Computed values

## gas-phase dissociative electron attachment e⁻ + PMe2Ph → PMe2 + Ph⁻
ωB97M-V//ωB97X-D3(BJ) results
remark: not checked against measurements
minimum energy thermochemically required for the reaction at 0 K: 2.49 eV

## amorphous InGaZnO4, O atom (bonded to 3 In and 1 Zn; 3.17 Å from the defect) at an O vacancy (charge 0; the missing O was bonded to 1 In, 1 Ga and 1 Zn; nearest metals In at 1.6 Å, Ga at 1.7 Å, Zn at 2.2 Å, Zn at 3.0 Å and Ga at 3.6 Å)
r²SCAN results
remark: not checked against measurements; a learned potential made the glass; with the core hole its sign may differ
O 1s binding energy shift in the initial-state approximation, relative to the O mean in the pristine film: 0.35 eV
defect-induced initial-state shift in the O 1s binding energy of the same atom: 0.08 eV

## CH3CH2C* → CH3CHC* + H* on Pt(111)
harmonic transition-state theory on optB88-vdW//rev-vdW-DF2 results
remark: the same calculation in rev-vdW-DF2 missed its lab check on barriers
log10 k_f(200 °C) in s⁻¹: 2.6
log10 k_f(300 °C) in s⁻¹: 4.4
log10 k_f(400 °C) in s⁻¹: 5.7
300 °C reverse rate constant per site at unit coverages, log10(k/s⁻¹): 6.3

## isolated slab with 3 metal-atom layers built from bulk P21/c ZrO2 in the (-111) orientation, 4 O replaced by 2 F apiece on each surface per 44 Å² cell
r2SCAN+rVV10 results
remark: not checked against measurements
avg. bond length (cation layer no. 1 from the surface, top/bottom avg.): 2.111 Å
avg. bond length (cation layer no. 2 from the surface, top/bottom avg.): 2.136 Å

## H/Si(110), reaction SiH3(g) + H* → SiH4(g) (abstraction by a radical) at a surface Si atom, cell cross-section 1.25 nm² parallel to the surface
rev-vdW-DF2//r2SCAN+rVV10 results
remark: not checked against measurements; the surface has already gained unpaired spins
pre-reaction adsorption energy, negative when bound: -0.34 eV

## normal-density amorphous SiO2 generated by bond switching, reaction Si-O + H2O → Si-OH + H-O of one molecule with one Si-O bond, at one 1.64 Å bond picked for a low product, with the attacked Si bonded to 4 O, and the leaving O to 2 Si at an angle of 143° to the bond, in the product
r2SCAN+rVV10 results
remark: the glass is a bond-switching model
Bader atomic charge Q of the attacked silicon centre: 3.25 e
Bader charge on the leaving O atom: -1.46 e
Bader charge of the oxygen from the molecule: -1.48 e
q_Bader(transferred H): 0.66 e

## Hf-site W near the a-HfO2/a-InGa3Zn2O8 interface, within a-HfO2, 0.6 Å beyond interface 2, first shell of 6 O
HSE06 results
remark: one site in one model; this method missed its lab check
a_iso (183W, atom with the most spin, q = 0): -111.1 MHz

## isolated W adatom on TiN(111) with O adsorbed at full coverage on the would-be N sites of the next layer
r2SCAN+rVV10 results
remark: an idealized termination
shortest interatomic distance to O at the top of the lowest hopping barrier: 1.80 Å
perpendicular height at the transition state for the most favourable hop, referenced to the clean surface's highest atom: 1.03 Å
QTAIM (Bader) charge at the saddle point of the lowest-barrier hop: 1.07 e
magnitude of the adatom's Hirshfeld spin moment at the transition state of the lowest-barrier hop: 0.87 μ_B

## perovskite LaLuO3, (001) film at -3% biaxial strain, space group P21/m
r2SCAN+rVV10 results
remark: not checked against measurements
effective coordination number of Lu: 5.9
largest Lu displacement magnitude u_max from ideal positions: 0.00 Å
largest O displacement magnitude u_max from ideal positions: 0.75 Å

## pair of neutral I and Bi atoms in vacuum, lowest electronic state obtained, classical binary collision, repulsive part of the potential only, energy in the centre-of-mass frame
scalar-relativistic ωB97M-V results
remark: not checked against measurements
cross section for momentum transfer at an energy of 100 eV: 6.43 Å²
cross section for momentum transfer at an energy of 300 eV: 4.15 Å²
cross section for momentum transfer at an energy of 1000 eV: 2.40 Å²
cross section for momentum transfer at an energy of 3000 eV: 1.33 Å²

## diamond (C), Ge substitutional (Ge(C)), electrically neutral, 1x10^20 defects/cc
r2SCAN + T-matrix and Boltzmann transport results
remark: this method missed its lab check
average rate of phonon scattering by defects at 4 THz from bond-stiffness changes alone: 0.068 ns⁻¹
average rate of phonon scattering by defects at 6 THz from bond-stiffness changes alone: 0.36 ns⁻¹
average rate of phonon scattering by defects at 8 THz from bond-stiffness changes alone: 1.3 ns⁻¹
average rate of phonon scattering by defects at 12 THz from bond-stiffness changes alone: 9.3 ns⁻¹
average rate of phonon scattering by defects at 16 THz from bond-stiffness changes alone: 70 ns⁻¹
average rate of phonon scattering by defects at 24 THz from bond-stiffness changes alone: 71 ns⁻¹

## gaseous AsBr3, name: arsenic tribromide
CCSD(T)//ωB97X-D3(BJ) results
remark: not checked against measurements
first adiabatic ionization energy: 9.76 eV
electron affinity (vertical): 0.58 eV
AEA: 1.99 eV
anion VDE: 3.85 eV

## free-standing (110) film of 5 cation layers cut from zinc blende (F-43m) ZnO, indices based on a 4.5 × 4.5 × 4.5 Å unit cell, bare surfaces
one-shot HSE06 on r2SCAN+rVV10 orbitals and geometries results
remark: not checked against measurements
surface formation energy (mean of both faces): 1.0 J/m^2
E − E_bulk(wurtzite, P63mc): 399.3 meV per cation
energy of the crystal that it was cut from relative to the bulk wurtzite (P63mc) phase: 22.6 meV per cation

## an O vacancy in amorphous Ga-Zn oxide (Ga:Zn = 1:5), 150-atom sample no. 4
HSE06 + transition-state theory with r2SCAN prefactors results
remark: a learned potential made the glass; not checked against measurements
activation energy of diffusion for the defect in the +2 charge state, 100–400 °C: 1.44 eV
log10 of the Arrhenius prefactor of the diffusivity in cm²/s for charge +2 between 100 and 400 °C: -0.8

## gaseous NbF5(OH2), name: aquapentafluoroniobium
ωB97M-V without VV10//ωB97X-D3(BJ) results
remark: not checked against measurements
α_iso (static, electronic): 7.41 Å³

## zinc-blende Si0.5Ge0.5, Si-site vacancy (V(Si)), chemically ordered alloy, total spin moment of 1 μ_B in the +1 charge state and 0 μ_B in the 0 charge state
r²SCAN results
remark: the spin is unsure; from an extrapolated curve; such barriers missed their lab check, and real ones can be far lower
Marcus-theory energy barrier to electron capture, initial charge +1: 0.88 eV
hole capture barrier from Marcus theory (initial charge state 0): 0.02 eV